otherwise H-covered Si0.5Ge0.5(001)-2×1, strained to the lattice of Si (−2.0%), reaction Si2H6(g) → SiH3* + SiH3* (dissociative adsorption) at the two atoms of one dimer (bare Ge and bare Ge), 2.36 nm² cell; r²SCAN+rVV10 (remark: one random arrangement of the alloy); shorter of the two new Si-Ge bond distances in the product 2.37 Å; newly formed Si-Ge bond length in the product (longer of two) 2.37 Å
orthorhombic Rh2 Si1 (space group Pnma), randomly distributed substitutional Si on Rh sites, c = 6.2/100 per lattice site, or 9% relative to Rh sites only; PBEsol (remark: the perfect host distorts too); density 9.28 g/cm³; relative volume difference from the pristine crystal with the same number of sites (uncertain by 0.5 percentage points or more) 1.1 %
amorphous Al2O3 with 7.2 OH per nm², reaction O-H* + Mo(PhEt)2 → O-Mo(PhEt)(PhEt·H)* (Mo(PhEt)2 = bis(ethylbenzene)molybdenum) at a full inhibitor layer of butylphosphonic acid (bound by BuPO3H2 + OH* → PC4H10O3* + H2O; 5.4 per nm²), less one molecule per cell,, 1.11 nm² cell, gas at 10 Pa; transition-state theory on HSE06-D3(BJ)//r²SCAN+rVV10 (remark: not checked against measurements; crowded by its periodic images; from a constrained structure, not a true saddle; one patch of a glass that a learned potential made; the final products' energy is unknown; the reference layer relaxed to a lower form; the slab has a lower form; with estimated vibrations); log10 of the site-normalized net reaction rate in s⁻¹ at 150 °C, with competing channels neglected -97.7; log10 of the site-normalized net reaction rate in s⁻¹ at 250 °C, with competing channels neglected -79.5; log10 of the site-normalized net reaction rate in s⁻¹ at 350 °C, with competing channels neglected -67.1
isolated slab with 6 metal-atom layers built from bulk ferroelectric Pca21 ZrO$_{2}$ in the (001) orientation, polar axis along c, NH substituted for O, 2 per face per 27 Å² cell, face polarity as cut; r²SCAN+rVV10 (remark: not checked against measurements; the film left that phase as it relaxed, and what it became depends on the search); deviation of the cation interplanar spacing d_1,2 from its bulk value (planes indexed from the surface with positive polarization charge) -1.0 %; deviation of the cation interplanar spacing d_2,3 from its bulk value (planes indexed from the surface with positive polarization charge) 3.1 %; deviation of the cation interplanar spacing d_3,4 from its bulk value (planes indexed from the surface with positive polarization charge) 3.0 %; deviation of the cation interplanar spacing d_4,5 from its bulk value (planes indexed from the surface with positive polarization charge) 3.1 %; deviation of the cation interplanar spacing d_5,6 from its bulk value (planes indexed from the surface with positive polarization charge) -1.0 %
amorphous InGaZnO4 of low density (4.75 g/cm³), Zn atom (bonded to 3 O and 1 H; to 4 O without the defect; 1.97 Å from the defect) at an O vacancy holding two H (charge +2; as one H on metal and a hydroxyl; the missing O was bonded to 1 In and 3 Zn; nearest metals Zn at 1.9 Å, In at 1.9 Å, Zn at 2.0 Å, Zn at 3.1 Å and Zn at 3.2 Å); LAK on r²SCAN geometries (remark: such values missed their lab check; a learned potential made the glass); C_Q (e²qQ/h) of ⁶⁷Zn -32.5 MHz
Ta(NMe2)5 adsorbed on bare MgO(100), not dissociated, surface concentration 0.71E14 cm-2; r²SCAN+rVV10; net Bader charge of the adsorbate -0.10 e; change in vacuum level on adsorption -0.40 eV
hexagonal Pd2 Si1 (space group P$\bar{6}$2m), unsupported Ø 0.45 nm nanowire with [0001] axial orientation, made, 4 atoms per unit cell, composition Pd$_{2}$Si$_{2}$; PBEsol on rescaled r²SCAN geometries (remark: not checked against measurements; partly reconstructed from the ideal cut); energy ΔE above the bulk crystal at T = 0 K with diamond-phase Si as the reservoir for atoms in excess of stoichiometry 1.478 eV/atom; nominal-area surface energy γ (0 K, excess atoms at the chemical potential of bulk Si in the diamond structure) 1.92 J/m²
a-In-Zn-O (cation ratio In:Zn = 1:2), Zn atom (bonded to 4 O at 1.92 to 2.05 Å), defect-free, melt-quenched sample 2; r²SCAN with semicore states (remark: such values missed their lab check; a learned potential made the glass); C_Q (e²qQ/h) of ⁶⁷Zn 29.6 MHz